Q: What does RPBE ΔSCF on r2SCAN+rVV10 geometries give for a surface Mo atom (bonded to 10 Mo, and to C of the adsorbate; level with the adsorbate-free surface's top heavy atom; one of 2 alike) beside the adsorbed product of the step GaMe3 → GaMe2* + Me* on clean Mo(110) (coverage 0.89 per nm²) (remark: its lab check passed, but had no case like this; the product may have lower forms)?
A: The molybdenum 3d5/2 electron binding energy below the Fermi level after calibration against a single experimental peak is 227.74 eV and the Mo 3d5/2 binding energy shift relative to the substrate peak is -0.16 eV.